Computed values

Formula  Symmetry  Functional  Result
Rb2Al2As2O  C2/m  PBEsol+D3(BJ)  E$_f$ -1.1 eV atom⁻¹
Co1 Ni3 Si4 Ta4  Pmm2  PET-OMat-S (machine-learned potential)  lowest optical phonon frequency at Γ (imaginary shown as negative) 55.26 cm^-1